First-principles data

Within DFT (PBEsol), the (11-20) surface of FePt2Ni2 (R3m) (5.3 Å film) is found to have a surface formation energy of 2.38 J/m^2.

Within DFT (r2SCAN), a (100)-oriented slab of Ni₈Pt₂Fe (about 12 Å thick (on the ordered crystal's own axes), with Pd for the outermost Pt) is found to have a density of electronic states g(E) within roughly 0.2 eV on either side of the Fermi level of 0.871 states/eV per atom, a near-EF spin polarization of -61.86 % and a maximum atom-resolved spin moment of 3.106 μ_B.

Cd substituting for Ag in Mg4PdAg2 (R-3m) (1 in 8) was studied in HSEsol, where its density of electronic states g(E) within roughly 0.4 eV on either side of the Fermi level equals 0.275 states/eV per atom.

AgTlS2 (C2/m) was studied in PET-MAD-S 1.6 (machine-learned potential), where its volume per atom equals 20.8 Å^3/atom.